Crystal	Space group	Method	net spin moment [μ_B/atom]
TlBeF3	P21/m	r2SCAN+rVV10	0.00
KTlF4	#88	GGA-PBE	0.00
Li2MgTiO4	#13	r²SCAN	0.00
Ti8N	#164	GGA-PBE	0.00
Na2LiPb	P4/nmm	r²SCAN	0.00
Gd3CuO6	#12	r²SCAN	0.00
BaGeF4	C2/m	r2SCAN+rVV10	0.00
Sc6Fe14Co8Al	#225	r²SCAN	1.55
LaPd2Al3	#191	GGA-PBE	0.00
Li7ZnB2	P-6	GGA-PBE	0.00
ZrCuB	Cmcm	r²SCAN	0.00
MgMnO2(OH)2	Fdd2	r²SCAN	0.00
KNa2FeF6	C2/m	r2SCAN+U	0.00
La2PtI2	#166	r2SCAN+rVV10	0.00
Co2V3O8	R-3	r2SCAN+U	0.23
LiGdSi	#189	GGA-PBE	0.00
Rb3SbO4	#121	r²SCAN	0.00
VW3C3	#156	r²SCAN	0.00
Mn7Rh2	C2/m	r²SCAN	0.46
CsMnBi	P4/nmm	r2SCAN+rVV10	0.00
Lu4Bi3	#220	r²SCAN	0.40
YCoC2H	#38	r²SCAN	0.00
AuNbS2	#194	r²SCAN	0.00
SrOsSiO5	#15	r²SCAN	0.00
plumbous bromide (PbBr2)	#225	r2SCAN+rVV10	0.00
Cu3AuSc4O12	#6	r²SCAN	0.00
Sr2ClF3	#164	r²SCAN	0.00
BC2N	R3m	GGA-PBE	0.00
CsMn2F6	#62	r2SCAN+U	1.00
K2Fe(CO3)2	#12	r2SCAN+U	0.00
KMgCrF6	#166	r2SCAN+U	0.00
LuAu	#62	r²SCAN	0.00